Calculated properties

Task: estimate the LDA result for B2 TiRu in Pm-3m, No. 221 (shear strain of +2.25% between the [001] and [110] directions) (remark: without LO-TO splitting).
Answer: highest-frequency Γ mode without LO–TO splitting 244 cm⁻¹

Task: estimate the PBEsol result for BaCu2GeS4 in P3121, No. 152 (+1.6% equibiaxial strain in (0001), other strain components zero) (remark: without LO-TO splitting).
Answer: highest-frequency Γ mode without LO–TO splitting 370 cm⁻¹

Q: What does r²SCAN+D3(BJ)-ATM give for LiNbO3-type ZnSnO3 in R3c, No. 161 (remark: without LO-TO splitting)?
A: The highest-frequency Γ mode without LO–TO splitting is 706 cm⁻¹.

Task: estimate the HSE06 result for Ga3AlAs2Sb2 in Pmm2, No. 25 (+0.8% (100) biaxial strain) (remark: without LO-TO splitting).
Answer: highest-frequency Γ mode without LO–TO splitting 355 cm⁻¹

Task: estimate the r2SCAN result for HfAg2 in P4/nmm, No. 129 (remark: without LO-TO splitting).
Answer: highest-frequency Γ mode without LO–TO splitting 166 cm⁻¹

Q: What does r2SCAN give for Ti2Mg in Cmcm, No. 63 (using the Ti2In cell parameters) (remark: without LO-TO splitting)?
A: The highest-frequency Γ mode without LO–TO splitting is 317 cm⁻¹.

Task: estimate the HSE06 result for Ra2SrS3 in Immm, No. 71 (remark: without LO-TO splitting).
Answer: highest-frequency Γ mode without LO–TO splitting 211 cm⁻¹

Task: estimate the AM05 result for L12 TiPd3 in Pm-3m, No. 221 (remark: without LO-TO splitting).
Answer: highest-frequency Γ mode without LO–TO splitting 220 cm⁻¹